First-principles data

With BLYP, we obtain for rhombohedral Sn3GeSi in R3m (remark: doubtful: it includes the strain energy of another functional's geometry) a formation energy of 0.15 eV/atom.